## Ni3Si [Pm-3m], F migration by the interstitial mechanism, at the highest saddle for diffusion in three dimensions, F next to 4 Ni and 2 Si
DFT-r2SCAN results
closest F-Ni contact: 1.85 Å
closest F-Si contact: 2.21 Å
distance from F to the nearest ideal Ni lattice site: 1.27 Å
fluorine hopping distance: 1.93 Å